Computed values

| Crystal | Space group | Case | Theory | Remark | Result |
|---|---|---|---|---|---|
| wurtzite AlN | P63mc | Ti on Al's site next to Zn on Al's site, charge +1, spin 1/2, about Cs symmetry, nucleus: N with 3 Al at 1.85 to 1.88 Å and 1 Zn at 1.95 Å, 3.29 Å from the atom with the most spin, mean of 2 alike | PBEsol on HSE06 geometries | - | isotropic ¹⁴N hyperfine coupling a 1.90 MHz; axial ¹⁴N hyperfine coupling b (A∥ = a + 2b) 3.84 MHz; quadrupole coupling eQVzz/h of ¹⁴N 1.16 MHz; net spin on the atom (in its Voronoi cell) 0.076 electrons |
| BN | F-43m | Si-for-B substitution neighboring a Si-for-B substitution, charge +1, spin 1/2, about C2v symmetry, nucleus: N with 2 B at 1.52 Å and 2 Si at 1.71 Å, 1.71 Å from the atom with the most spin | DD-PBE0 on HSE06 geometries | - | isotropic ¹⁴N hyperfine coupling a 40.4 MHz; axial ¹⁴N hyperfine coupling b (A∥ = a + 2b) 4.32 MHz; quadrupole coupling eQVzz/h of ¹⁴N -0.93 MHz; net spin on the atom (in its Voronoi cell) 0.089 electrons |
| wurtzite GaN | P63mc | Fe on Ga's site next to Sn on Ga's site, charge +1, spin 5/2, about Cs symmetry, nucleus: N with 3 Ga at 1.95 Å and 1 Fe at 1.96 Å, 1.96 Å from the atom with the most spin, mean of 2 alike | r2SCAN on HSE06 geometries | in a test radical the isotropic part was over 25% off the all-electron value | isotropic ¹⁴N hyperfine coupling a 6.00 MHz; axial ¹⁴N hyperfine coupling b (A∥ = a + 2b) 1.03 MHz |